Q: What does r2SCAN give for MnMoN2 [P6_3/mmc, no. 194]?
A: The atomic volume is 10 Å^3/atom.

Q: What does HSE06 give for CuMo3Te3I [P-1, no. 2]?
A: The calculated E_gap is 1.4 eV.

Task: estimate the r2SCAN+rVV10 result for BaSrNH [R3m, no. 160].
Answer: ΔHf -0.8 eV atom⁻¹

Q: What does r2SCAN+rVV10 give for BaNbO2N [P4mm, no. 99]?
A: The ρ is 6.37 g/cm^3 and the E_coh is 6.49 eV atom⁻¹.

Q: What does DD-r2SCANH with spin-orbit coupling give for germanium(II) fluoride [Pnma, no. 62]?
A: The calculated E_gap is 6.9 eV.

Task: estimate the r2SCAN+rVV10 result for cesium tetraiodogallate [I-4, no. 82].
Answer: ΔHf -1.0 eV atom⁻¹

Q: What does r2SCAN give for KReO4(CO2) [C2]?
A: The atomic volume is 21 Å^3/atom.

Task: estimate the r2SCAN+rVV10 result for L-antimony(III) oxide fluoride.
Answer: calculated E_gap 3.8 eV